DFT-r2SCAN run on amorphous InGaZnO4 (cooled at 3 K/ps), O atom (bonded to 3 In; 1.77 Å from the defect) at interstitial H (charge -1; as a hydroxyl; nearest metals Ga at 2.4 Å, In at 2.5 Å, In at 2.8 Å, In at 3.2 Å and Zn at 3.3 Å) (remark: such values missed their lab check; a learned potential made the glass; it may ionize in a larger cell; metals trap two of the electrons, and in HSE06 such forms are almost never as stable as charge +1; includes a lasting rearrangement of the glass; the sign means little, as η is near 1) finished: quadrupole coupling C_Q of ¹⁷O = 4.30 MHz, field-gradient asymmetry η = 0.96